Calculated properties

At the RPBE level, Ru diffusion along the Σ5 (001) twist grain boundary in fcc Rh (remark: the same calculation in r2SCAN missed its lab check; not relaxed in its magnetic state) shows a segregation energy from the Rh lattice interior, most stable bulk site as reference (negative = stable segregation) of -0.06 eV.